Computed values

* ordered Hg0.5Zn0.5Se (P3m1): DFT-PBE lattice constant a 4.222 Å, lattice parameter c 6.996 Å, crystal density 6.519 g/cm³, mean NN distance 2.546 Å, shortest nearest-neighbor distance 2.481 Å
* Sb2Se2Te (R-3m): r2SCAN+D3(BJ) calculated minimum direct band gap 0.567 eV
* In2AlGaAs3Sb (Pm), neutral vacant Sb site, 32-atom cell, from the pure elements: MACE-MPA-0 (machine-learned potential) formation energy E_f 1.61 eV
* Li2TaNbO6 (R-3): DFT-PBE (remark: without LO-TO splitting) highest-frequency Γ mode without LO–TO splitting 868 1/cm
* ordered Ge0.75Si0.25O2 (Cmmm), Sb-for-Si substitution, 1 in 4: DFT-PBE (remark: doubtful) energy of substitution 5.61 eV
* antifluorite Mg2Ge (Fm-3m): DFT-r2SCAN lattice constant a 6.367 Å, crystal density 3.120 g/cm³, mean NN distance 2.757 Å, shortest nearest-neighbor distance 2.757 Å [lab value: a = 6.393 Å (300 K), density = 3.08 g/cm³ (antifluorite)]
* Y2In2AlGa3O12 (R3): DFT-PBEsol electron effective mass m* 0.30 m_e
* YScN2 (P4/mmm): PET-OMat-S (machine-learned potential) lowest zone-center optical phonon frequency (negative if imaginary) -116.4 1/cm
* La5YO9 (Cm), neutral O vacancy (site 5 of 9), 30-atom cell, from the pure elements: DFT-PBEsol formation energy E_f 6.72 eV
* In2AlPAs2 (010) surface (Cm), 8.3 Å film: LAK electron affinity 3.81 eV
* NaLuS2 (11-20) surface (R-3m), 3.8 Å film: SevenNet-0 (machine-learned potential) surface formation energy 0.64 J/m2
* GeSi3O8 (P-4): DFT-PBEsol calculated largest Eg near the Fermi energy 5.175 eV, calculated energy separation between the highest filled and lowest empty states 5.175 eV